First-principles data

Within r²SCAN, a Cd-on-Ga substitution (site 4 of 4) in tetragonal Ga<sub>7</sub>N<sub>2</sub>P<sub>5</sub> (space group I-4m2, #119) (7.14% Cd) is found to have a cell length a of 3.670 Å, a lattice parameter c of 36.66 Å, a mean dopant-site bond length (CN = 4) of 2.475 Å and a relative change in mean atomic volume of 1.483 %.